The reaction O-H* + Ru(tmm)(CO)3 → O-Ru(CO)3(tmm·H)* (Ru(tmm)(CO)3 = tricarbonyl(trimethylenemethane)ruthenium) at a full inhibitor layer of bis(dimethylamino)dimethylsilane (bound by SiMe2(NMe2)2 + H* → SiC4H12N* + C2H7N; 0.7 per nm²) on methylated amorphous SiO2 (a model of SiOCH), with 2.8 Si-CH3 and 1.4 OH per nm² (1.45 nm² cell, gas at 10 Pa) was studied in transition-state theory on rev-vdW-DF2//r2SCAN+rVV10 (remark: not checked against measurements; one patch of a glass that a learned potential made; the slab may have a lower form; with estimated vibrations), where its log10 of the rate constant of the reaction from the adsorbed state in s⁻¹ (250 °C) equals -4.7.